DFT results

When CuSc3O6 (space group Ibca) is calculated with r2SCAN, the shear modulus is 79 GPa and the Young's modulus is 204 GPa.

We ran r2SCAN on DyCo₂B₂ (space group I4/mmm) and found that its shear modulus is 116 GPa and its Young's modulus is 280 GPa.

When RbCdAs (space group P4/nmm) is calculated with r2SCAN, the shear modulus is 15 GPa and the Young's modulus is 38 GPa.

We ran r²SCAN+U on LiMnPO<sub>4</sub> (space group Imma) and found that its shear modulus is 60 GPa and its Young's modulus is 157 GPa.

Measurements on VO (cubic, Fm-3m) find a formation enthalpy of -432 kJ/mol. We ran r²SCAN+U on VO (space group Pmmn) and found that its energy of formation is -2.1 eV/atom.

When the (0001) Sr<sub>4</sub>Y<sub>6</sub>Si<sub>6</sub>O<sub>25</sub> surface (space group P-6) is calculated with r2SCAN (remark: may be polar), the surface energy is 1.3 J/m2.

We ran r2SCAN on MgNbO<sub>3</sub> (space group P-1) (spin-unpolarized) and found that its calculated band gap is 0.6 eV.

We ran r2SCAN on Na<sub>6</sub>Ba<sub>3</sub>Zr<sub>26</sub>N<sub>39</sub> (space group P1) and found that its volume is 15 Å³/atom.